DFT results

DFT (r2SCAN) gives InAlO3 (P63/mmc) (temperature: 300, carriers: holes, doping: 19) a ħω_po of 78 meV and a longitudinal modulus used as AMSET input of 339 GPa.
phonons at Γ and the response to a field (r²SCAN) gives O7 Sn2 Zn3 (Cmc21) a ħω_po of 44 meV.
DFT (r2SCAN) predicts that As3 Ge2 Mg2 P1 (C2) (temperature: 900, carriers: electrons, doping: 19) has a ħω_po of 40 meV and a longitudinal modulus used as AMSET input of 103 GPa.
phonons at Γ and the response to a field (r²SCAN) gives bismuth oxyselenide (Bi2O2Se) (I4/mmm) a ħω_po of 31 meV.
phonons at Γ and the response to a field (r²SCAN+rVV10) gives Cu2 S4 Sn1 Tl2 (Ibam) a ħω_po of 12 meV.
phonons at Γ and the response to a field (r²SCAN) gives pyroxene-type BiGaO3 a ħω_po of 46 meV.
phonons at Γ and the response to a field (r²SCAN+rVV10) predicts that Ba1 P2 (P21/c) has a ħω_po of 17 meV.
DFT (r2SCAN) predicts that Cd1 S4 Zn3 (P-43m) (temperature: 300, carriers: holes, doping: 19) has a ħω_po of 40 meV and a longitudinal modulus used as AMSET input of 112 GPa.